First-principles data

With r²SCAN+rVV10//rev-vdW-DF2, we obtain for the reaction Sc(MeCp)2* → Sc(MeCp)* + (MeCp)* on Sc/Si-terminated ScSi(010) (axes c < a < b) (remark: the same calculation in rev-vdW-DF2 missed its lab check; a much lower path may exist; DFT didn't follow the whole path) an ETS − EIS, with the adsorbed reactant as initial state of 1.40 eV.